Simulation summary

compound; space group; method; E_g (r2SCAN, no SOC) [eV]
AlAsS4; No. 82; r2SCAN; 1.89
YCo4Au3O12; Im-3; r2SCAN; 0.79